At the r2SCAN level, an O atom (bonded to 1 In and 2 Zn at 1.90 to 2.06 Å) in amorphous In-Ga-Zn oxide (In:Ga:Zn = 1:3:2) (defect-free, quenched sample 7) (remark: such values missed their lab check; a learned potential made the glass) shows a nuclear quadrupole coupling constant C_Q of ¹⁷O of 4.78 MHz and an asymmetry parameter η of the electric field gradient tensor of 0.66. According to HSE06, Si DB with N_2O backbonding near the Si$_{4}$O$_{5}$N$_{2}$/Si(001) interface (1.9 Å into the amorphous Si4O5N2 from interface 1, total charge 0, reaction: Si• + H2 → Si-H + H) (remark: one path at one site in one model; not checked against measurements) has an energy barrier from the initial state to the transition state of 0.63 eV, an activation energy for the reverse reaction, E$_{a}$,r of 0.17 eV and a reaction energy ΔE$_{r}$ (E$_{FS}$ − E$_{IS}$) of 0.46 eV. At the harmonic transition-state theory on RPBE//rev-vdW-DF2 level, the reaction cyclo[C(CCH3)CCHCHCH]* → cyclo[CCCHCHCH]* + CH3C* on Si-terminated CoSi2(111) shows a base-10 logarithm of the forward reaction rate constant in s⁻¹ at 200 °C of 0.8, a base-10 logarithm of the forward reaction rate constant in s⁻¹ at 300 °C of 3.0, a base-10 logarithm of the forward reaction rate constant in s⁻¹ at 400 °C of 4.6 and a log10 k$_{b}$ (s⁻¹ per site, unit coverages) at 300 °C of 8.4. According to r2SCAN+rVV10, monoclinic (P21/c) HfO2 with Sr on 6.25% of the cation sites and compensating vacancies on 3.12% of the O sites, with the dopants filling adjacent cation planes in turn, normal to the polar phase's b axis (stress-free, Hf30Sr2O62 cell) (remark: not checked against measurements) has a B$_{VRH}$ of 167 GPa and an isotropic aggregate shear modulus, (G$_{V}$ + G$_{R}$)/2 of 88 GPa. At the B2GP-PLYP-D3(BJ)//ωB97X-D3(BJ) level, the gas-phase dissociative electron attachment e⁻ + Y(SiH3)Cl2 → Y(SiH3)Cl + Cl⁻ (remark: not checked against measurements) shows an E$_{th}$ (thermochemical, 0 K) of 1.79 eV. At the RPBE on rescaled rev-vdW-DF2 geometries level, the S_Si defect 0.6 Å beneath the Ni-terminated (100) surface of δ-Ni$_{2}$Si (axes b < a < c, S relaxes off the site) (remark: the same calculation in rev-vdW-DF2 missed its lab check on pure metals) shows a segregation energy relative to the equivalent site 3.5 Å below the surface (negative if this site is favored) of -2.16 eV. At the r2SCAN with HSE06 band edges level, antimony replacing aluminum ($\mathrm{Sb_{Al}}$) in Al$_{7}$GaN$_{8}$ (Cm) (an ordered alloy, on the 4b site with 4 N neighbours at a mean 1.89 Å, in the growth that favours it most, with chemical potentials relative to the elements of -0.2 eV for Sb and -2.23 eV for Al) (remark: an unsure finite-size correction; not checked against measurements) shows a formation energy at the VBM for charge state +2 of -0.98 eV, a formation energy at the VBM for charge state -4 of 26.17 eV and a formation energy ΔE$_{f}$ with the Fermi level at the center of the bandgap of 4.24 eV. At the transition-state theory on HSE06-D3(BJ)//r2SCAN+rVV10 level, the reaction O-[C5H13O2Si]* + Ru(EtCp)2 → O-Ru(EtCp)* + [C5H13O2Si]EtCp (Ru(EtCp)2 = bis(ethylcyclopentadienyl)ruthenium) at a full inhibitor layer of trimethoxy(propyl)silane (bound by Si(nPr)(OMe)3 + H* → SiC5H13O2* + CH4O; 2.0 per nm²) on amorphous WO$_{3}$ with 4.1 OH/nm² (model of the native oxide on W) (1.46 nm² cell, gas at 10 Pa) (remark: not checked against measurements; a structure isn't fully relaxed; from a constrained structure, not a true saddle; one patch of a glass that a learned potential made; the final products' energy is unknown; with estimated vibrations) shows a log10(r$_{net}$ / s⁻¹) per site at 150 °C, competing reactions neglected of -63.6, a log10(r$_{net}$ / s⁻¹) per site at 250 °C, competing reactions neglected of -51.7 and a log10(r$_{net}$ / s⁻¹) per site at 350 °C, competing reactions neglected of -43.6.